Calculated properties

* tetragonal CaGeSe2 (space group P4/mmm, #123): r²SCAN in-plane electron effective mass m*ab 0.12 mₑ, me*[001] 0.70 mₑ
* Mg2NiWO6 (space group P21/c): r2SCAN+U electric field gradient Vzz at Mg -1.73 ×10²¹ V/m², EFG asymmetry parameter η at the Mg site 0.46, absolute value of the nuclear quadrupole coupling constant of magnesium 8.32 MHz, max. NQR freq. (Mg) 2.40 MHz, electric field gradient Vzz at Ni -4.21 ×10²¹ V/m², EFG asymmetry parameter η at the Ni site 0.67
* rhombohedral LaI2F (space group R3m, #160): r2SCAN+rVV10 hole eff. mass (ab plane) 1.2 mₑ, m*h,∥c 2.7 mₑ
* La2RhSi3 (space group P6/mmm): r²SCAN ħω_p 2.64 eV, root-mean-square Fermi velocity 4.23 ×10⁵ m/s, ρ0λ product 31.8 ×10⁻¹⁶ Ω m², minimum unscreened plasma frequency 2.60 eV, highest plasma frequency ωp in any direction 2.71 eV, figure of merit ρλ along the optimal transport axis 25.9 ×10⁻¹⁶ Ω m²
* monoclinic Ti8GeSb2 (space group C2/m, #12): r²SCAN K0 118 GPa
* TiSn6F16 (space group C2/c): r2SCAN+rVV10 ⟨V_Bader⟩(Ti) 6.5 Å3, ⟨V_Bader⟩(Sn) 22.1 Å3, ⟨V_Bader⟩(F) 14.3 Å3
* orthorhombic Al3Cu13 (space group Amm2, #38): r²SCAN 3d-projected local density of states at the Fermi level per eV per copper atom 0.10, 3p-projected local density of states at the Fermi level per eV per aluminum atom 0.45
* orthorhombic Sn2In3Mg3 (space group Pmmm, #47): r²SCAN density of electronic states at εF 0.40 per eV per atom
* tetragonal CuRh2Mn (space group P4/mmm, #123): r²SCAN heat of formation -0.15 eV/atom
* tetragonal Ru4CuBa10O20 (space group I4/m, #87): r2SCAN+U heat of formation -2.37 eV/atom
* monoclinic Zn8CuTi2 (space group C2/m, #12): r²SCAN net spin moment 0.00 μ_B/atom
* hexagonal AuPd2Mg3Sc3 (space group P-62m, #189): r²SCAN (remark: metallic, and in good metals electrons carry most of the heat) B/G ratio 6.50, longitudinal speed of sound 4.21 km/s, vt 1.50 km/s, average sound velocity 1.71 km/s, ΘD 189 K, amorphous limit of the lattice thermal conductivity 0.55 W/m·K
* dolomite-type MgCdC2O6 (space group R-3, #148): r2SCAN shifted to the HSE06 gap threshold energy for direct absorption of 1 per micrometer 6.51 eV, computed excess of the optical onset over the energy gap 0.81 eV, threshold energy for direct absorption of 10 per micrometer 7.02 eV, coefficient of direct absorption for 589 nm light 0.00 per μm, photovoltaic efficiency limit of a 0.5 μm film from direct optical transitions 0.0 %
* monoclinic CaAu2S4O16 (space group C2/m, #12): HSE06 computed VBM–CBM gap 3.62 eV
* tetragonal BiPt5Co (space group P4/mmm, #123): r²SCAN 3d-projected local density of states at the Fermi level per eV per cobalt atom 0.71, 5d-projected local density of states at the Fermi level per eV per platinum atom 0.54, 6s-projected local density of states at the Fermi level per eV per bismuth atom 0.087, 6p-projected local density of states at the Fermi level per eV per bismuth atom 0.27
* cubic CuYbK2Cl6 (space group Fm-3m, #225): r2SCAN+rVV10 ħω_p 0.76 eV, root-mean-square Fermi velocity 1.00 ×10⁵ m/s, ρ0λ product 94.4 ×10⁻¹⁶ Ω m², spin polarisation of the current -100 %
* monoclinic AuY2Ge (space group P21/m, #11): r²SCAN electric field gradient Vzz at Ge -2.29 ×10²¹ V/m², EFG asymmetry parameter η at the Ge site 0.14, absolute value of the nuclear quadrupole coupling constant of germanium 10.8 MHz, max. NQR freq. (Ge) 1.80 MHz
* cubic Co3Si (space group Fm-3m, #225): r²SCAN relative change in magnetic moment per unit volumetric strain, (dM/M)/(dV/V) 0.91, bulk modulus 225 GPa
* tetragonal Rh4YCa2Sb3 (space group P-4m2, #115): r²SCAN volume-normalized absorption cross section of a small nanosphere in water (400–700 nm) 17 μm²/μm³, volume-normalized absorption cross section of a small nanosphere in water (700–1350 nm) 7.1 μm²/μm³
* tetragonal GaBiCs2Br6 (space group I4/m, #87): r2SCAN+rVV10 computed minimum direct band gap 0.81 eV, bandgap calculated with spin–orbit coupling (SOC) 0.13 eV
* hexagonal In2Pd3Ba (space group P6/mmm, #191): r²SCAN heat of formation -0.69 eV/atom
* monoclinic Zn2Ba2P3 (space group C2/m, #12): r2SCAN+rVV10 ⟨V_Bader⟩(Ba) 26.4 Å3, ⟨V_Bader⟩(Zn) 15.1 Å3, ⟨V_Bader⟩(P) 28.8 Å3
* tetragonal La4Ba2As3O2 (space group I4/mmm, #139): r2SCAN+rVV10 shear modulus of elasticity 30.8 GPa, E 79.3 GPa, transverse contraction ratio 0.29, density ρ 6.04 g cm⁻³, bulk modulus 61.7 GPa, universal elastic anisotropy (AU) 0.42
* CoIrSb2 (space group P-3m1): r²SCAN shear modulus of elasticity 69.7 GPa, E 175 GPa, transverse contraction ratio 0.26, density ρ 11.3 g cm⁻³, bulk modulus 118 GPa, universal elastic anisotropy (AU) 0.44
* tetragonal BiCu2BaSb (space group P4/nmm, #129): r2SCAN+rVV10 ε″ (interband, 3 eV) 14, ε″ (interband, 5 eV) 7.0
* cubic AlNi7 (space group Fm-3m, #225): r²SCAN local magnetic moment on Al -0.04 μ_B
* monoclinic ScGdGe2O7 (space group C2, #5): r²SCAN electron band mass 0.49 mₑ
* orthorhombic GaIr2MgBa2 (space group Ibam, #72): r²SCAN absolute value of the nuclear quadrupole coupling constant of magnesium 1.95 MHz, max. NQR freq. (Mg) 0.585 MHz, electric field gradient Vzz at Ga -0.68 ×10²¹ V/m², EFG asymmetry parameter η at the Ga site 0.91, absolute value of the nuclear quadrupole coupling constant of gallium 2.81 MHz, max. NQR freq. (Ga) 1.59 MHz
* tetragonal U2BaNa2S7 (space group I4/mmm, #139): r2SCAN+rVV10 nearest-neighbour U–S distance 2.47 Å, nearest-neighbour Na–S distance 2.70 Å, nearest-neighbour Ba–S distance 3.53 Å
* Zr6Rh5Cu (space group Immm): r²SCAN 450 nm reflectance 34 %, 550 nm reflectance 41 %, 633 nm reflectance 59 %, 650 nm reflectance 61 %
* LaFeCoC2 (space group I-4m2): r²SCAN 5d-projected local density of states at the Fermi level per eV per lanthanum atom 0.48, 4f-projected local density of states at the Fermi level per eV per lanthanum atom 0.10, 3d-projected local density of states at the Fermi level per eV per iron atom 0.55, 3d-projected local density of states at the Fermi level per eV per cobalt atom 0.37, 2p-projected local density of states at the Fermi level per eV per carbon atom 0.14
* orthorhombic Sn2O4C (space group P212121, #19): r²SCAN hole mass along the a-axis 3.5 mₑ, m*h,∥c 4.8 mₑ, m*h,b 8.0 mₑ